Simulation summary

* elementary step RhCl(CO)2* → RhCl(CO)* + CO* on Rh(111) at an Cl precoverage of 3.0 nm⁻², 1.01 nm² cell: optB88-vdW//rev-vdW-DF2 (remark: this method puts whole depositions too far uphill) reaction energy with each species adsorbed separately -0.47 eV
* CH2(a) → CH(a) + H(a) on the Ru(10-15) facet: harmonic transition-state theory on RPBE//rev-vdW-DF2 log10 of the forward rate coefficient in s⁻¹ at 200 °C 10.5, log10 of the forward rate coefficient in s⁻¹ at 300 °C 11.0, log10 of the forward rate coefficient in s⁻¹ at 400 °C 11.3, lg(k_rev/s⁻¹) at 300 °C, site-normalised, unit coverages 5.9
* aqueous [SnCl(H2O)3]⁺, seesaw, singlet: B3LYP-D4/C-PCM with no outer waters length of the O–H bond to the most positive H atom 0.974 angstrom, E_ZPE 191.4 kJ mol⁻¹, coordination number of the Sn center 4
* hexagonal SiC (4H, P6₃mc) with 1.0×10²¹ N atoms/cm³ occupying 2.08% of the C positions, periodically repeated neutral dopants, k site coordinated by 4 Si, r2SCAN lattice constants of the pristine host, site symmetry 3m, no SOC: TASK on r2SCAN geometries (remark: not checked against measurements; another form is close in energy, and other methods may prefer it) electron Fermi energy (EF − Ec) with the donors replaced by host atoms and their electrons compensated by jellium 0.382 eV
* free pair of neutral germanium and arsenic atoms, ΔE = E_pair − ΣE_atom, lowest electronic state identified: scalar-relativistic r2SCAN (remark: not checked against measurements) interatomic potential at 0.6 Å 935.0 eV, interatomic potential at 0.7 Å 543.2 eV, interatomic potential at 0.8 Å 304.8 eV, interatomic potential at 0.9 Å 178.1 eV, interatomic potential at 1 Å 108.3 eV, interatomic potential at 1.1 Å 67.57 eV
* amorphous SiO2 with 4.1 OH per nm², reaction O-Si(nPr)(OMe)2* + H2O → O-Si(nPr)(OH)(OMe)* + MeOH (co-reactant's ligand exchange; following O-H* + Si(nPr)(OMe)3 → O-Si(nPr)(OMe)2* + MeOH; the grafted Si is bonded to one O of the surface), 1.45 nm² cell: transition-state theory on rev-vdW-DF2//r2SCAN+rVV10 (remark: r2SCAN+rVV10 missed its lab check on barriers; one patch of a glass that a learned potential made) decadic logarithm of the rate per available site in 1/s, from the gas phase over the barrier, at 1 Torr and 100 °C -7.8, decadic logarithm of the rate per available site in 1/s, from the gas phase over the barrier, at 1 Torr and 200 °C -5.9, decadic logarithm of the rate per available site in 1/s, from the gas phase over the barrier, at 1 Torr and 300 °C -4.7, decadic logarithm of the rate per available site in 1/s, from the gas phase over the barrier, at 1 Torr and 400 °C -3.8, log10 of the surface reaction rate constant in s⁻¹, starting from the adsorbed state, at 100 °C -0.5, log10 of the surface reaction rate constant in s⁻¹, starting from the adsorbed state, at 200 °C 2.0
* the first transition state in the aqueous cleavage of the Si-N bond of Si(NH2)3-NHSiH3 (a cluster model of silicon nitride) by F⁻ with NH4⁺, 3 further explicit waters, etchant at 1 mol/L, its parts already together, associative path; at this point: Si-F forms: B3LYP-D4/C-PCM Si–N_LG distance (LG: leaving group) 1.734 angstrom, imaginary frequency magnitude 133 1/cm, Si-F distance (forming bond) 2.351 angstrom, bond angle between the attacking and departing groups 79 deg
* amorphous In-Ga-Zn oxide (In:Ga:Zn = 2:1:2), In atom (neighbours O at 2.07, 2.12, 2.23 and 2.31 Å; H at 1.83 Å; nearest metal Zn at 3.17 Å; 1.83 Å from the defect) at an O vacancy holding one H (charge +1; as H on metal; the missing O was bonded to 3 In; nearest metals In at 2.1 Å, In at 2.1 Å, In at 2.6 Å, In at 3.3 Å and Zn at 3.5 Å): r²SCAN (remark: such values missed their lab check, which had only other elements; a learned potential made the glass) ¹¹⁵In quadrupolar coupling constant C_Q 224 MHz, quadrupolar asymmetry parameter ηQ 0.76
* the reaction SiClI2* → SiI2* + Cl* on Si/Ti-terminated C54-TiSi2(131) (axes a < b < c): RPBE//rev-vdW-DF2 (remark: not checked against measurements) reaction energy with each species adsorbed separately -0.52 eV
* clean NiSi(010) slab (Miller indices referred to the Pnma cell with b shortest), surface Ni atom (bonded to 4 Si, and to Cl of the adsorbate; 0.2 Å above the adsorbate-free surface's top heavy atom) beside intact adsorbed AlCl3, coverage 0.89 × 10¹⁴ cm⁻²: PBEsol ΔSCF on r2SCAN+rVV10 geometries (remark: its lab check passed, but had no case like this; the thin slab distorts; the surface is metastable, as it has a lower form) ΔBE(Ni 2p3/2) vs. the substrate peak -0.81 eV
* pristine (100) facet of Cu, ordered monolayer of the phosphonic acid C10H6F17O3P (R-PO(OH)2 → RPO3* + H2, R = 1H,1H,2H,2H-perfluorodecyl), molecular coverage 2.25 nm⁻², 1 per periodic cell: optB88-vdW on rev-vdW-DF2 geometries (remark: not checked against measurements; noisy by about 0.05 eV) work function of the bare surface 4.85 eV
* In-Ga-Zn oxide (amorphous, 1:2:1 metal atomic ratio), O atom (bonded to 3 Ga; 3.09 Å from the defect) at an O vacancy holding one H (charge +1; as H on metal; the missing O was bonded to 1 In, 2 Ga and 1 Zn; nearest metals Ga at 1.8 Å, In at 2.0 Å, Ga at 2.5 Å, Zn at 2.6 Å and Ga at 3.7 Å): r²SCAN (remark: not checked against measurements; a learned potential made the glass; without the cell's charged background, about 0.2 eV higher per unit of positive charge; with the core hole its sign may differ) initial-state chemical shift of the O 1s binding energy from its mean in the defect-free film 0.07 eV, initial-state contribution to the O 1s binding energy shift, referenced to the same atom with no defect present 0.06 eV
* OH-terminated amorphous HfO2 (6.7 OH nm⁻²), N atom (bonded to 2 H and C, and to Hf of the surface; donating an H bond to O) of intact adsorbed aniline, coverage 0.84 × 10¹⁴ cm⁻²: r2SCAN ΔSCF on r2SCAN+rVV10 geometries (remark: its lab check passed, but had no case like this; one small patch, and a learned potential made the glass) EB(N 1s) (adsorbate-free surface E_vac = 0, calibrated to one experimental line) 404.33 eV
* diamond cubic Si (Fd-3m), Ni on Si's site, net spin 0 μB at charge 0 and 1 μB at charge -1: r²SCAN (remark: the spin is unsure; such values missed their lab check) 0 K emission peak width (FWHM) for capture of a CBM electron by the 0 charge state 0.09 eV
* dissociative (e,2e) reaction of gas-phase HNCO leading to neutral HNC and the O⁺ ion, parent molecule: isocyanic acid: PBE0-D3(BJ)//ωB97X-D3(BJ) minimum energy thermochemically required for the reaction at 0 K 19.83 eV
* diamond (C), Sc_C defect, lowest formation energy configuration for each q: r²SCAN (remark: the spin is unsure) relaxation volume at charge +1, Fermi level at the top of the valence band 12.9 Å3, relaxation volume of the defect with charge +1, electron chemical potential at the CBM 13.7 Å3, biaxial strain coefficient of the defect formation energy ((001) plane, tensile positive), lowest value over all orientations, charge state +1, Fermi energy at the valence-band edge -704 meV/%, upper bound over defect orientations of the formation energy change per unit tensile biaxial strain in the (001) plane, charge +1, Fermi level at VBM -621 meV/%, rate of change of the formation energy with uniaxial-stress tensile strain along [110], q = +1, Fermi energy at the valence band edge, lowest value over orientations -495 meV/%, maximum strain derivative of the defect formation energy over orientations, uniaxial tension along [110], charge state +1, Fermi level at the VBM -200 meV/%
* Ti vacancy in a stack of monoclinic HfO2(010) between TiN(001) electrodes, outermost electrode layer at interface 1, site coordinated by 5 N + 1 O, 9.4×10¹³ cm⁻²: LAK (remark: one site in one model; not checked against measurements) formation energy at the electrode's Fermi level (against hcp Ti) 3.71 eV
* InGaZnO4 (amorphous), O atom (of a hydroxyl; neighbours Ga at 1.89 Å (which has 4 O), Ga at 1.92 Å (4 O); H at 1.003 Å; 1.0 Å from the defect) at interstitial H (charge -1; as a hydroxyl; nearest metals Ga at 2.3 Å, In at 2.4 Å, Ga at 2.4 Å, Ga at 2.6 Å and In at 3.0 Å): LAK ΔSCF on r2SCAN geometries (remark: a learned potential made the glass; metals trap two of the electrons, and in HSE06 such forms are almost never as stable as charge +1; includes a lasting rearrangement of the glass; without the cell's charged background, about 0.2 eV higher per unit of positive charge) oxygen 1s core-level binding energy minus its mean value in the film without defects 1.74 eV
* c-In2O3, Cl_i defect: r²SCAN (remark: the spin is unsure; a lower state may be missing) no. of unpaired electrons for defect charge +3 0.0, no. of unpaired electrons for defect charge +1 0.0, no. of unpaired electrons for defect charge 0 1, no. of unpaired electrons for defect charge -1 0.0, m_loc(Cl), q = 0, PAW-sphere projection 0.21 μB
* iridium silicide IrSi (Pnma), 0.2 at.% Ir-rich: RPBE + dilute-defect thermodynamics (remark: the same calculation in r2SCAN missed its lab check on diffusion in compounds; the perfect crystal would probably distort at 0 K; a lower path may exist; the crystal distorts easily, so it may depend on the cell; may not be converged with the cell's size) Ea,eff for V_Ir-mediated diffusion along [001] at 300 °C (formation + migration) 5.36 eV, Ea,eff for V_Si-mediated diffusion along [001] at 300 °C (formation + migration) 2.29 eV, apparent c-axis diffusion activation energy at 300 °C, Ir antisite–vacancy complex mechanism, formation plus migration 1.89 eV, apparent c-axis diffusion activation energy at 300 °C, Si antisite–vacancy complex mechanism, formation plus migration 10.15 eV, total effective activation energy along c for diffusion by vacancy pairs (divacancies) at 300 °C, formation plus migration 4.65 eV, Q_eff (Ir interstitial, ∥ c, 300 °C), formation plus migration 2.94 eV
* gas-phase dissociative electron attachment e⁻ + CoCl2(PMe3) → CoCl(PMe3)⁻ + Cl: r2SCAN-D4//ωB97X-D3(BJ) (remark: not checked against measurements; a ground state's spin is unsure) minimum energy thermochemically required for the reaction at 0 K 2.82 eV
* weberite-type Ag2Te2O7, r2SCAN-relaxed structure, a < c < b: r²SCAN (remark: its Fermi surface is small, so slight doping could change this greatly; it has a gap, or nearly one, in some functional, so may be no metal) areal ballistic conductance for transport normal to the (001) plane 0.0195 ×10¹⁵ S/m², areal ballistic conductance for transport normal to the (100) plane 0.0264 ×10¹⁵ S/m², areal ballistic conductance for transport normal to the (010) plane 0.0327 ×10¹⁵ S/m², areal ballistic conductance for transport normal to the (110) plane 0.0274 ×10¹⁵ S/m², areal ballistic conductance for transport normal to the (101) plane 0.0245 ×10¹⁵ S/m², areal ballistic conductance for transport normal to the (011) plane 0.0252 ×10¹⁵ S/m²
* zinc blende Si0.5Ge0.5 (F-43m), V_Ge-F_i associate, an ordered alloy, charge -1, spin 1, about Cs symmetry, nucleus: Si with 4 Ge at 2.40 to 2.42 Å, 2.42 Å from the atom with the most spin, mean of 2 alike, the higher in isotropic coupling's size of 2 such: HSE06 (remark: the isotropic part lacks core polarization) Si-29 contact hyperfine constant -12.9 MHz, ²⁹Si dipolar hyperfine coupling T (A∥ = a_iso + 2T) -2.66 MHz
* W(CH3)F5 adsorbed on the W(110) surface: optB88-vdW//rev-vdW-DF2 (remark: the same calculation in rev-vdW-DF2 missed its lab check; some starts fell apart, so it may be short-lived) formation energy taking W(s), CH4(g), HF(g) and H2(g) as the reference states -3.78 eV
* gas-phase reaction Al(dmap)3 → Al(dmap)2 + dmap, dmap: 1-dimethylamino-2-propoxo: a collision-limit estimate on PBE0-D3(BJ) (remark: not checked against measurements) log10(k∞,max/s⁻¹) at 200 °C -30.8, log10(k∞,max/s⁻¹) at 300 °C -21.6, log10(k∞,max/s⁻¹) at 400 °C -15.2
* oxidative attack of HOCl on the Si–Si bond of Si(SiH3)F2–SiH3 (a cluster representing silicon) in water, 3 additional explicit water molecules, 1 M etchant, stepwise oxidation: B3LYP-D4/C-PCM (remark: this method missed its lab check) free energy rise between the two structures that determine the ωB97M-V barrier (25 °C) 41.8 kJ mol⁻¹
* Ta-Al compound TaAl3 (I4/mmm), D022 structure, in shear on (010) along [100], other stresses relaxed: RPBE (remark: the same calculation in r2SCAN missed its lab check) theoretical strength in shear τth (first local maximum of the Cauchy stress) 20.9 GPa
* Ge (Fd-3m), interstitial Ar at the extrinsic stacking fault on (111), charge 0, relative to its lowest site in the bulk: PBEsol on rescaled r2SCAN geometries (VASP) (remark: not checked against measurements) relative energy of the site adjacent to 4 germanium atoms at a distance of 0.4 Å from the middle of the fault 0.014 eV, relative energy of the site adjacent to 6 germanium atoms at a distance of 3.3 Å from the middle of the fault -1.294 eV
* H adatom on the mixed Co/Si-terminated CoSi2(110) surface, 1.2 H/nm², most stable site: r2SCAN+rVV10 on rescaled rev-vdW-DF2 geometries (remark: the same calculation in rev-vdW-DF2 missed its lab check on pure metals) dissociative adsorption energy of gaseous H2 per H atom (negative for exothermic adsorption) -0.36 eV
* hexagonal GaN, P_N-Ga_i associate, charge +3, atom: Ga with 3 N at 1.96 to 1.98 Å, 1 P at 2.42 Å and 6 Ga at 2.43 to 2.62 Å, part of the defect: PBEsol ΔSCF on r2SCAN geometries (remark: such values missed their lab check, which had only other elements) Ga 2p XPS chemical shift relative to the defect-free host 2.50 eV
* dissociation step *CCHCHC(C)C → *CCHCHCC + *C on the (211) facet of Ir: optB88-vdW//rev-vdW-DF2 (remark: not checked against measurements) reaction energy with each species adsorbed separately 0.01 eV
* Ta(NH2)(HF) adsorbed on the N-terminated (10-11) surface of ε-TaN: r2SCAN+rVV10//rev-vdW-DF2 (remark: the same calculation in rev-vdW-DF2 missed its lab check; some starts fell apart, so it may be short-lived) formation energy taking Ta(s), HF(g), NH3(g) and H2(g) as the reference states -1.37 eV